First-principles data

At the PBEsol level, a neutral V_O center (2-fold site) in HfSnSiGeO8 (I-4m2, no. 119) (vs. pure elements, 24 atoms/cell) shows a ΔEf of 5.57 eV.
At the PBE level, the CuZnSn (1 1 0) surface (Fmmm, no. 69) (4.5 Å thick layer) shows a mean nearest-neighbour (NN) spacing of 2.539 Å, a vertical distance between the film's topmost and bottommost nuclei of 4.642 Å and a shortest interatomic contact of 2.415 Å.
At the LDA level, a neutral V_Al center in InGa2AlO6 (R3, no. 146) (40 atoms per supercell) shows an avg. 1NN radial relaxation around the defect (+ outward, − inward) of 0.204 Å and a maximum host-atom displacement of 0.330 Å.
According to PBE, the Ga2AlNP2 (0 1 0) surface (Cm, no. 8) (5.5 Å thick layer) has an ionisation energy of 5.40 eV.
At the PBEsol level, the GaAl6 (1 0 0) surface (C2/m, no. 12) (4.7 Å thick layer) shows a mean nearest-neighbour (NN) spacing of 2.778 Å, a vertical distance between the film's topmost and bottommost nuclei of 3.803 Å and a shortest interatomic contact of 2.759 Å.
According to SevenNet-l3i5 (machine-learned potential), the NaYS2 (11-20) surface (R-3m, no. 166) (9.8 Å thick layer) has a surface energy σ of 0.84 J/m^2.
According to GLLB-SC, orthorhombic BaCl2 (Pnma, no. 62) has a theoretical VBM–CBM gap of 8.79 eV.
At the LDA level, a neutral V_O center (3-fold site) in polar orthorhombic ZrO2 (supercell size: 24 atoms, chemical potential limit: O-rich) (remark: doubtful: it includes the strain energy of another functional's geometry) shows a ΔEf of 6.70 eV.
At the PBE level, Co2IrPtNi4Si8 (Pm, no. 6) shows a ΔEf of -0.56 eV atom⁻¹.
At the LDA level, the BaCuNiAs2 (1 0 0) surface (I-4m2, no. 119) (4.2 Å thick layer) (remark: doubtful: it includes the strain energy of another functional's geometry) shows a surface energy σ of 0.84 J/m^2.
At the HSE06@PBE level, a (110) surface slab of SrF2 (around 8 Å in thickness) shows an ionisation energy of 8.39 eV.
According to LDA, Mo2SSe3 (C2/m) has a ΔEf of -0.81 eV atom⁻¹.